crystal	theory	remark	refractive index at 633 nm
amorphous 49.6ZnO–22.6Ga$_{2}$O$_{3}$–17.3In$_{2}$O$_{3}$–10.5Al$_{2}$O$_{3}$ (mol%)	r2SCAN with HSE06's shift	a learned potential made the glass	1.933
amorphous 42.9In$_{2}$O$_{3}$–40GeO$_{2}$–17.1SnO$_{2}$ (mol%)	r2SCAN with HSE06's shift	a learned potential made the glass	2.022
amorphous 59.2SiO$_{2}$–18.3La$_{2}$O$_{3}$–22.5MgO (mol%)	r2SCAN with HSE06's shift	a learned potential made the glass	1.738
amorphous 61In$_{2}$O$_{3}$–39Ga$_{2}$O$_{3}$ (mol%)	r2SCAN with HSE06's shift	a learned potential made the glass	2.063
amorphous Zn67Ge25Ga8 oxide	r2SCAN with HSE06's shift	a learned potential made the glass	1.906
amorphous In48Sn45Ga7 oxide	r2SCAN with HSE06's shift	a learned potential made the glass	2.107
amorphous Si38N36H26 at 2.553 g/cm³	r2SCAN with HSE06's shift	a learned potential made the glass; this method failed a lab check: refractive index	2.160
amorphous 35.1In$_{2}$O$_{3}$–40.5SiO$_{2}$–24.3ZnO (mol%)	r2SCAN with HSE06's shift	a learned potential made the glass	1.867
amorphous 44.3SnO$_{2}$–19.8In$_{2}$O$_{3}$–35.9ZrO$_{2}$ (mol%)	r2SCAN with HSE06's shift	a learned potential made the glass	2.101
amorphous 82.4SnO$_{2}$–17.6Ga$_{2}$O$_{3}$ (mol%)	r2SCAN with HSE06's shift	a learned potential made the glass	2.023
amorphous Zn56Hf24Zr11In9 oxide	r2SCAN with HSE06's shift	a learned potential made the glass	2.040
a-Si$_{0.41}$B$_{0.24}$Al$_{0.18}$La$_{0.17}$O$_{1.283}$N$_{0.282}$	r2SCAN with HSE06's shift	a learned potential made the glass	1.716
amorphous 37.8In$_{2}$O$_{3}$–51.9SnO$_{2}$–10.4Ga$_{2}$O$_{3}$ (mol%)	r2SCAN with HSE06's shift	a learned potential made the glass	2.070
amorphous 62.9ZnO–25.8Ga$_{2}$O$_{3}$–11.3HfO$_{2}$ (mol%)	r2SCAN with HSE06's shift	a learned potential made the glass	1.972
amorphous 63SnO$_{2}$–26.5ZnO–6.1In$_{2}$O$_{3}$–4.4Ga$_{2}$O$_{3}$ (mol%)	r2SCAN with HSE06's shift	a learned potential made the glass	2.065
amorphous In79Si21 oxide	r2SCAN with HSE06's shift	a learned potential made the glass	1.983